Formula & Space group & Case & Theory & Remark & Surface energy [J/m2] \\
\hline
ordered Cd0.5Hg0.5Se(010) slab & Cm & thickness t = 8.7 Å & SevenNet-0 (machine-learned potential) & - & 0.2 \\
Ti6Co5Cu(001) slab & Immm & thickness t = 18.8 Å & MACE-MPA-0 (machine-learned potential) & - & 1.9 \\
Al2SiS(110) slab & I-42d & thickness t = 15.7 Å & SCAN+rVV10 & doubtful: it includes the strain energy of another functional's geometry & 1.0 \\
SrPdAuSi2(100) slab & I-4m2 & thickness t = 8.7 Å & r²SCAN+rVV10 & doubtful: it includes the strain energy of another functional's geometry & 1.2 \\